Computed values

La-for-Hf substitution in a monoclinic HfO2(010) stack with Mo(110) electrodes on both sides, in m-HfO2, 8.0 Å from the outermost atomic plane of the electrode at interface 1, coordinated by 7 O, 9.4×10¹³ cm⁻² by HSE (remark: one site in one model) => charge state at the electrode's Fermi level -1 e, number of Bader electrons that the electrode gains from the defect -0.26, length of the La atom's shortest bond, to O 2.220 Å, Bader charge of the La atom 2.18 e
substitutional C at the O site in an amorphous Al2O3 stack between TiN(001) electrodes with 5.2 extra O/nm², in a-Al2O3, 8.7 Å from the outermost atomic plane of the electrode at interface 1, coordinated by 3 Al, 8.6×10¹³ cm⁻² by HSE (remark: one site in one model; includes another atom's leaving its site) => charge state at the electrode's Fermi level 2 e, number of Bader electrons that the electrode gains from the defect 0.73, length of the C atom's shortest bond, to O 1.290 Å, Bader charge of the C atom -0.25 e
N substituting for O in amorphous Al2O3 sandwiched between Ru(0001) electrodes, in a-Al2O3, 5.6 Å from the outermost atomic plane of the electrode at interface 1, coordinated by 3 Al, 10.5×10¹³ cm⁻² by HSE (remark: one site in one model; run without spin) => charge state at the electrode's Fermi level -1 e, number of Bader electrons that the electrode gains from the defect -0.32, length of the N atom's shortest bond, to Al 1.880 Å, Bader charge of the N atom -2.44 e